First-principles data

| Formula | Case | Method | Remark | Result |
|---|---|---|---|---|
| Si(111), with one OH on each top Si atom, after replacing 7.8 OH per nm² by F | reaction OH(surface) + HF(g) → F(surface) + H2O(g), 1.15 nm² cell | RPBE//r2SCAN+rVV10 | r2SCAN+rVV10 missed its lab check on metals | coverage-averaged reaction energy, 0 → this coverage -0.35 eV; avg. reaction energy, initial coverage 5.2 nm⁻², final coverage as stated -0.32 eV |
| β-Si3N4(0001) surface with 6.0 NH2/nm² and 6.0 NH/nm² | reaction N-H* + N-Ga(NH2)2* → (N)2Ga(NH2)* + NH3 (condensation; following N-H* + GaMe3 → N-GaMe2* + CH4 and then N-GaMe2* + NH3 → N-GaMe(NH2)* + CH4 and then N-GaMe(NH2)* + NH3 → N-Ga(NH2)2* + CH4; the grafted Ga is bonded to one N and one NH2 of the surface), computational cell spanning 1.50 nm^2 | RPBE//r2SCAN+rVV10 | not checked against measurements; a higher saddle may lie on the way; the path ends above the lowest product, and the step's own rise may be far lower; the saddle covers only part of the step | overall barrier height including desorption, max(Ej − Ei) over all states i and later states j 0.68 eV |
| m-hafnium oxide | La–Sc complex (La_{Hf}–Sc_{Hf}), charge -1, spin 1/2, about C1 symmetry, nucleus: La with 7 O at 2.23 to 2.47 Å, part of the defect, 2.35 Å from the atom with the most spin | r2SCAN on HSE06 geometries | this charge is never the stable one; the isotropic part lacks core polarization | ¹³⁹La isotropic hyperfine coupling constant 163 MHz; b(¹³⁹La) (A∥ = a_iso + 2b) 40.9 MHz |
| vacant O site near the interface of orthorhombic-phase Hf0.5Zr0.5O2(100) on amorphous SiO2 | 1.8 Å into the orthorhombic Hf0.5Zr0.5O2 from interface 1, total charge +2, reaction: H in the O vacancy + H on a nearby anion → the vacancy + H2 | HISS + transition-state theory with a kT/h prefactor | one path at one site in one model; the vacancy has moved by the end; may include a change elsewhere in the stack; not checked against measurements | zero-point-corrected log10 of the reverse reaction rate in s⁻¹ at 125 °C -31.7; zero-point-corrected log10 of the reverse reaction rate in s⁻¹ at 400 °C -13.2 |